Calculated properties

formula, system, theory, remark, result
amorphous InGaZnO4 generated with a cooling rate of 270 K/ps, "21 O atoms (those within 4 Å of the defect) at an O vacancy holding one H (charge -1; as H on metal; the missing O was bonded to 1 In and 3 Zn; nearest metals In at 1.6 Å, In at 1.8 Å, Zn at 2.0 Å, Zn at 3.6 Å and In at 3.9 Å)", DFT-r2SCAN, "not checked against measurements; a learned potential made the glass; metals trap two of the electrons, and in HSE06 such forms are almost never as stable as charge +1; includes a lasting rearrangement of the glass; without the cell's charged background, about 0.2 eV higher per unit of positive charge", site-averaged initial-state O 1s CLBE shift relative to the same sites without the defect 0.07 eV
amorphous In-Ga-Zn oxide (In:Ga:Zn = 3:1:2), "11 O atoms (those within 4 Å of the defect) at an O vacancy holding one H (charge +1; as H on metal; the missing O was bonded to 2 In, 1 Ga and 1 Zn; nearest metals Zn at 2.0 Å, In at 2.1 Å, Ga at 2.3 Å, In at 2.5 Å and Zn at 3.2 Å)", DFT-r2SCAN, "not checked against measurements; a learned potential made the glass; without the cell's charged background, about 0.2 eV higher per unit of positive charge", site-averaged initial-state O 1s CLBE shift relative to the same sites without the defect 0.23 eV
La-doped HfO2/SiO2 on Si(001), model's 20 O atoms bonded to two Si in the amorphous SiO2 on the channel's upper face in a stack, PBEsol on HSE06 geometries, atoms' shifts narrowly missed their lab check; one small model of the interface, "mean initial-state O 1s binding energy relative to its average within the amorphous SiO2 film on the top face of the channel 0.00 eV; lowest oxygen 1s binding-energy shift without final-state effects, measured from the mean line position inside the amorphous SiO2 on the channel's upper surface -0.22 eV; highest O 1s binding-energy shift in the initial-state approximation, referenced to the average inside the amorphous SiO2 on top of the channel 0.33 eV"
amorphous In-Ga-Zn-O (In:Ga:Zn = 2:1:3), "12 O atoms (those within 4 Å of the defect) at an O vacancy holding one H (charge -1; as H on metal; the missing O was bonded to 2 In, 1 Ga and 1 Zn; nearest metals In at 2.1 Å, Zn at 2.1 Å, Ga at 2.1 Å, In at 2.2 Å and Zn at 3.3 Å)", DFT-r2SCAN, "not checked against measurements; a learned potential made the glass; metals trap two of the electrons, and in HSE06 such forms are almost never as stable as charge +1; includes a lasting rearrangement of the glass; without the cell's charged background, about 0.2 eV higher per unit of positive charge", site-averaged initial-state O 1s CLBE shift relative to the same sites without the defect -0.02 eV
amorphous In-Ga-Zn-O (In:Ga:Zn = 1:1:2), "9 O atoms (those within 4 Å of the defect) at interstitial H (charge -1; as H on metal; nearest metals Zn at 1.7 Å, In at 1.9 Å, Ga at 2.9 Å, Zn at 3.4 Å and Zn at 3.5 Å)", DFT-r2SCAN, "not checked against measurements; a learned potential made the glass; usually not the lowest form at this charge; without the cell's charged background, about 0.2 eV higher per unit of positive charge", site-averaged initial-state O 1s CLBE shift relative to the same sites without the defect 0.01 eV
amorphous SiO2 on amorphous InGaZnO4 (model 2), model's 2 O atoms bonded to two Si and one In in the amorphous SiO2 in a stack, PBEsol on HSE06 geometries, atoms' shifts narrowly missed their lab check; one small model of the interface; includes this model's interface dipole, avg. initial-state O 1s CLS vs. mean BE in the a-InGaZnO4 interior 0.96 eV; minimum initial-state O 1s core-level shift relative to the mean line inside the amorphous InGaZnO4 0.54 eV; upper end of the range of initial-state O 1s binding-energy shifts from the average line inside the a-InGaZnO4 1.39 eV
amorphous In-Ga-Zn-O (In:Ga:Zn = 2:2:1), "13 non-hydroxyl O atoms (those within 4 Å of the defect) at interstitial H (charge +1; as a hydroxyl; nearest metals Ga at 2.3 Å, Zn at 2.6 Å, Ga at 2.9 Å, In at 3.1 Å and Ga at 3.2 Å)", DFT-r2SCAN, "not checked against measurements; a learned potential made the glass; includes a lasting rearrangement of the glass; without the cell's charged background, about 0.2 eV higher per unit of positive charge", site-averaged initial-state O 1s CLBE shift relative to the same sites without the defect 0.05 eV
Al2O3/SiO2 on Si(001), model's 7 O atoms bonded to one Al and one Si in the amorphous SiO2 on the channel's lower face in a stack, PBEsol on HSE06 geometries, atoms' shifts narrowly missed their lab check; one small model of the interface; includes this model's interface dipole, "mean initial-state O 1s binding energy relative to its average within the amorphous SiO2 film on the top face of the channel -1.01 eV; lowest oxygen 1s binding-energy shift without final-state effects, measured from the mean line position inside the amorphous SiO2 on the channel's upper surface -1.35 eV; highest O 1s binding-energy shift in the initial-state approximation, referenced to the average inside the amorphous SiO2 on top of the channel -0.54 eV"
amorphous In-Ga mixed oxide with a molar In-to-Ga ratio of 3:1, "15 non-hydroxyl O atoms (those within 4 Å of the defect) at interstitial H (charge +1; as a hydroxyl; nearest metals In at 2.6 Å, In at 2.7 Å, In at 2.8 Å, Ga at 2.9 Å and In at 3.5 Å)", DFT-r2SCAN, "not checked against measurements; a learned potential made the glass; without the cell's charged background, about 0.2 eV higher per unit of positive charge", site-averaged initial-state O 1s CLBE shift relative to the same sites without the defect 0.14 eV
amorphous Ga2O3, "13 O atoms (those within 4 Å of the defect) at an O vacancy (charge 0; the missing O was bonded to 3 Ga; nearest metals Ga at 1.5 Å, Ga at 1.7 Å, Ga at 2.2 Å, Ga at 3.3 Å and Ga at 3.5 Å)", DFT-r2SCAN, not checked against measurements; a learned potential made the glass, site-averaged initial-state O 1s CLBE shift relative to the same sites without the defect 0.00 eV
o-Hf0.5Zr0.5O2 layer with a TiN(111) electrode on each side, model's 9 O atoms bonded to three Ti and two Zr in the orthorhombic Hf0.5Zr0.5O2 in a stack, PBEsol on r²SCAN geometries, atoms' shifts narrowly missed their lab check; one small model of the interface; the stack's own moments are left out; the shift's zero is unsure by a few tenths of an eV, mean initial-state O 1s binding-energy shift (relative to the mean line 3 to 5.5 Å from the metal in the orthorhombic Hf0.5Zr0.5O2) 0.44 eV; lowest initial-state O 1s binding-energy shift (relative to the mean line 3 to 5.5 Å from the metal in the orthorhombic Hf0.5Zr0.5O2) 0.30 eV; highest initial-state O 1s binding-energy shift (relative to the mean line 3 to 5.5 Å from the metal in the orthorhombic Hf0.5Zr0.5O2) 0.62 eV
amorphous Ga-Zn mixed oxide with a molar Ga-to-Zn ratio of 1:1, "12 O atoms (those within 4 Å of the defect) at an O vacancy (charge 0; the missing O was bonded to 1 Ga and 2 Zn; nearest metals Ga at 1.4 Å, Zn at 1.6 Å, Zn at 2.2 Å, Ga at 3.1 Å and Ga at 3.5 Å)", DFT-r2SCAN, not checked against measurements; a learned potential made the glass, site-averaged initial-state O 1s CLBE shift relative to the same sites without the defect -0.12 eV
amorphous In-Ga oxide (In:Ga = 1:5), "12 O atoms (those within 4 Å of the defect) at an O vacancy (charge +2; the missing O was bonded to 3 Ga; nearest metals Ga at 2.0 Å, Ga at 2.1 Å, Ga at 2.5 Å, In at 3.0 Å and Ga at 3.3 Å)", DFT-r2SCAN, "not checked against measurements; a learned potential made the glass; without the cell's charged background, about 0.2 eV higher per unit of positive charge", site-averaged initial-state O 1s CLBE shift relative to the same sites without the defect 0.22 eV
amorphous Ga-Zn mixed oxide with a molar Ga-to-Zn ratio of 2:1, "12 O atoms (those within 4 Å of the defect) at interstitial H (charge -1; as H on metal; nearest metals Ga at 1.6 Å, Zn at 1.8 Å, Ga at 2.9 Å, Ga at 3.2 Å and Zn at 3.2 Å)", DFT-r2SCAN, "not checked against measurements; a learned potential made the glass; usually not the lowest form at this charge; includes a lasting rearrangement of the glass; without the cell's charged background, about 0.2 eV higher per unit of positive charge", site-averaged initial-state O 1s CLBE shift relative to the same sites without the defect -0.01 eV
amorphous In-Ga-Zn-O (In:Ga:Zn = 4:2:3), "21 non-hydroxyl O atoms (those within 4 Å of the defect) at an O vacancy holding two H (charge +2; as one H on metal and a hydroxyl; the missing O was bonded to 3 In; nearest metals In at 2.1 Å, In at 2.5 Å, Zn at 2.8 Å, In at 2.9 Å and Zn at 3.4 Å)", DFT-r2SCAN, "not checked against measurements; a learned potential made the glass; without the cell's charged background, about 0.2 eV higher per unit of positive charge", site-averaged initial-state O 1s CLBE shift relative to the same sites without the defect 0.10 eV
orthorhombic Hf0.5Zr0.5O2 between W(001) electrodes with 6.0 more O per nm², model's 2 O atoms bonded to two Hf and two W in the orthorhombic Hf0.5Zr0.5O2 in a stack, PBEsol on r²SCAN geometries, "atoms' shifts narrowly missed their lab check; one small model of the interface; the stack has a lower, rebuilt form; the shift's zero is unsure by a few tenths of an eV", mean initial-state O 1s binding-energy shift (relative to the mean line 3 to 5.5 Å from the metal in the orthorhombic Hf0.5Zr0.5O2) 0.23 eV; lowest initial-state O 1s binding-energy shift (relative to the mean line 3 to 5.5 Å from the metal in the orthorhombic Hf0.5Zr0.5O2) 0.21 eV; highest initial-state O 1s binding-energy shift (relative to the mean line 3 to 5.5 Å from the metal in the orthorhombic Hf0.5Zr0.5O2) 0.25 eV
HfO2 on the In-terminated (001) face of InAs, model's 2 O atoms bonded to one Hf and one In in the amorphous HfO2 in a stack, PBEsol on HSE06 geometries, atoms' shifts narrowly missed their lab check; one small model of the interface, avg. initial-state O 1s CLS vs. mean BE in the a-HfO2 interior -0.62 eV; minimum initial-state O 1s core-level shift relative to the mean line inside the amorphous HfO2 -0.71 eV; upper end of the range of initial-state O 1s binding-energy shifts from the average line inside the a-HfO2 -0.53 eV
amorphous In-Ga-Zn-O (In:Ga:Zn = 10:1:1), "12 O atoms (those within 4 Å of the defect) at interstitial H (charge -1; as H on metal; nearest metals In at 1.8 Å, In at 2.1 Å, Ga at 2.9 Å, In at 3.6 Å and In at 3.7 Å)", DFT-r2SCAN, "not checked against measurements; a learned potential made the glass; usually not the lowest form at this charge; without the cell's charged background, about 0.2 eV higher per unit of positive charge", site-averaged initial-state O 1s CLBE shift relative to the same sites without the defect -0.15 eV
amorphous In2O3, "14 non-hydroxyl O atoms (those within 4 Å of the defect) at interstitial H (charge -1; as a hydroxyl; nearest metals In at 2.9 Å, In at 2.9 Å, In at 2.9 Å, In at 3.0 Å and In at 3.0 Å)", DFT-r2SCAN, "not checked against measurements; a learned potential made the glass; it may ionize in a larger cell; metals trap two of the electrons, and in HSE06 such forms are almost never as stable as charge +1; includes a lasting rearrangement of the glass; without the cell's charged background, about 0.2 eV higher per unit of positive charge", site-averaged initial-state O 1s CLBE shift relative to the same sites without the defect 0.04 eV
amorphous Ga-Zn mixed oxide with a molar Ga-to-Zn ratio of 1:2, "13 non-hydroxyl O atoms (those within 4 Å of the defect) at interstitial H (charge -1; as a hydroxyl; nearest metals Zn at 2.3 Å, Zn at 2.4 Å, Ga at 2.6 Å, Ga at 2.6 Å and Ga at 2.9 Å)", DFT-r2SCAN, "not checked against measurements; a learned potential made the glass; metals trap two of the electrons, and in HSE06 such forms are almost never as stable as charge +1; without the cell's charged background, about 0.2 eV higher per unit of positive charge", site-averaged initial-state O 1s CLBE shift relative to the same sites without the defect -0.15 eV
amorphous In-Zn mixed oxide with a molar In-to-Zn ratio of 1:5, "11 O atoms (those within 4 Å of the defect) at an O vacancy (charge 0; the missing O was bonded to 1 In and 3 Zn; nearest metals Zn at 1.6 Å, Zn at 1.7 Å, In at 2.2 Å, Zn at 2.6 Å and Zn at 3.1 Å)", DFT-r2SCAN, not checked against measurements; a learned potential made the glass, site-averaged initial-state O 1s CLBE shift relative to the same sites without the defect 0.04 eV
amorphous In-Ga mixed oxide with a molar In-to-Ga ratio of 2:1, "14 non-hydroxyl O atoms (those within 4 Å of the defect) at interstitial H (charge -1; as a hydroxyl; nearest metals Ga at 2.4 Å, In at 2.6 Å, In at 2.6 Å, Ga at 2.8 Å and In at 2.9 Å)", DFT-r2SCAN, "not checked against measurements; a learned potential made the glass; metals trap two of the electrons, and in HSE06 such forms are almost never as stable as charge +1; without the cell's charged background, about 0.2 eV higher per unit of positive charge", site-averaged initial-state O 1s CLBE shift relative to the same sites without the defect 0.10 eV
amorphous In-Ga-Zn-O (In:Ga:Zn = 1:2:1), "11 O atoms (those within 4 Å of the defect) at an O vacancy (charge +2; the missing O was bonded to 2 Ga and 1 Zn; nearest metals Zn at 2.1 Å, Ga at 2.7 Å, Ga at 2.9 Å, Ga at 3.3 Å and Ga at 3.3 Å)", DFT-r2SCAN, "not checked against measurements; a learned potential made the glass; includes a lasting rearrangement of the glass; without the cell's charged background, about 0.2 eV higher per unit of positive charge", site-averaged initial-state O 1s CLBE shift relative to the same sites without the defect -0.02 eV
amorphous In-Ga-Zn-O (In:Ga:Zn = 1:3:2), "10 O atoms (those within 4 Å of the defect) at an O vacancy (charge 0; the missing O was bonded to 1 In and 3 Ga; nearest metals Ga at 1.4 Å, Ga at 1.5 Å, Ga at 2.4 Å, In at 2.4 Å and Ga at 3.2 Å)", DFT-r2SCAN, not checked against measurements; a learned potential made the glass, site-averaged initial-state O 1s CLBE shift relative to the same sites without the defect 0.06 eV